r2SCAN+rVV10 gives AcBr3 (P63/m) a magnetic moment per atom of 0.00 μB per atom.